[HSE] Zr3Au2Cd intermetallic (P4/mmm): calculated band-gap energy = 0.0 eV
[HSE] BaPt2In2 intermetallic (I4/mmm), under 3 GPa: calculated band-gap energy = 0.0 eV
[DSH] Cs2PtSSe (Imm2): calculated band-gap energy = 3.1 eV
[HSE] MgHgTe2 (Pmn21), at 1 GPa: calculated band-gap energy = 1.4 eV